{"formula": "K2Mo6Se3S3", "sg": "P-6", "xc": "HSE06", "calculated energy band gap [eV]": 0.00}
{"formula": "Sr2Ru3O8", "sg": "C2/m", "xc": "r2SCAN", "elongation of the crystal's equilibrium form": 1.07, "flatness of the minimum-surface-energy crystal shape": 1.14, "area fraction of the dominant facet family in the Wulff shape [%]": 36, "weighted surface energy γ̄ (Wulff shape) [J/m2]": 0.95, "5 nm particle formation energy [eV/atom]": -1.707, "ECS sphericity": 0.91}